Simulation summary

We ran MACE-MPA-0 (machine-learned potential) on cadmium magnesium telluride (Cd2Mg5Te7) (R3m, no. 160) (remark: without LO-TO splitting) and found that its ω_max(Γ) is 250 1/cm.